First-principles data

| crystal | case | method | remark | log10(k/s⁻¹) from the start of the reaction path at 400 °C | log10(k/s⁻¹) from the start of the reaction path at 600 °C | log10(k/s⁻¹) from the start of the reaction path at 800 °C | log10(k/s⁻¹) from the start of the reaction path at 1000 °C |
|---|---|---|---|---|---|---|---|
| Si(001)-(2×1):H surface, apart from the reacting sites | reaction SiH2Cl* → SiH* + HCl(g) (elimination from an adsorbed fragment; the group's Cl leaves with one of its own H atoms) at the two atoms of one dimer (Si-SiH2Cl and Si-H), 2.36 nm² cell | transition-state theory on rev-vdW-DF2//r²SCAN+rVV10 | not checked against measurements | -5.6 | -1.1 | 1.7 | 3.6 |